DFT results

Sn5Se2Te3 (R-3m), -2.4% uniaxial strain along [0001]; DFT-PBEsol; energy relative to the unstrained cell 2.357 meV/atom; uniaxial stress, positive in tension -1.057 GPa
B1 silicon carbide, +3.6% uniaxial strain along [111], other dimensions held; GFN1-xTB (tight binding); energy relative to the unstrained cell 19.87 meV/atom; uniaxial stress, positive in tension 18.67 GPa